First-principles data

PBEsol run on LaYP2 (space group R-3m, no. 166) finished: E_form = -1.61 eV/atom
LDA run on In6PAs2Sb3 (space group Cm) (remark: doubtful: it includes the strain energy of another functional's geometry) finished: E_form = -0.11 eV/atom
PBEsol run on LiCe2OsO6 (space group P2_1/c, no. 14) finished: E_form = -2.58 eV/atom
PET-MAD-S 1.6 (machine-learned potential) run on TlInF6 (space group R-3, no. 148) finished: E_form = -2.41 eV/atom
PET-OMat-S (machine-learned potential) run on U3As4 (space group I-43d) finished: E_form = -0.75 eV/atom; vs experiment: formation enthalpy = -720 kJ/mol, or -1.07 eV/atom (298.15 K)
r2SCAN run on SrNi2Ga2 (space group P4/nmm, no. 129) finished: E_form = -0.38 eV/atom
SevenNet-l3i5 (machine-learned potential) run on Co5Ni3Ag2 (space group Amm2, no. 38) finished: E_form = 0.25 eV/atom
SevenNet-l3i5 (machine-learned potential) run on ordered In0.75Ga0.25P0.5Sb0.5 (space group Pm, no. 6) finished: E_form = -0.12 eV/atom
r2SCAN run on As3Al2N3P2 (space group Cm, no. 8) finished: E_form = -0.12 eV/atom
LDA run on WCo3 (space group P-6m2, no. 187) (remark: doubtful: it includes the strain energy of another functional's geometry) finished: E_form = 0.22 eV/atom
AM05 run on Mg3Zn3Se5Te (space group P3m1, no. 156) (remark: doubtful: it includes the strain energy of another functional's geometry) finished: E_form = -0.85 eV/atom
optB86b-vdW run on Fe3Al3Si (space group R-3m, no. 166) (remark: doubtful: it includes the strain energy of another functional's geometry) finished: E_form = -0.34 eV/atom
r2SCAN+rVV10 run on CrAu2 (space group I4/mmm, no. 139) finished: E_form = -0.07 eV/atom
r2SCAN+rVV10 run on CuMoO4 (space group C2/c, no. 15) finished: E_form = -1.62 eV/atom; vs experiment: CuMoO4 (P-1): formation enthalpy = -225 kcal/mol (298 K)
optPBE-vdW run on Hf2PtNi3Al2 (space group P3m1, no. 156) (remark: doubtful: it includes the strain energy of another functional's geometry) finished: E_form = -0.77 eV/atom
r2SCAN run on V2MnGa (space group Ama2) finished: E_form = -0.17 eV/atom